## KZr3O2N2 [P63mc]
DFT (r2SCAN) results
K<sub>0</sub>: 164 GPa

## Rb7Er6IrS14 [R-3]
DFT (r2SCAN) results
K<sub>0</sub>: 50 GPa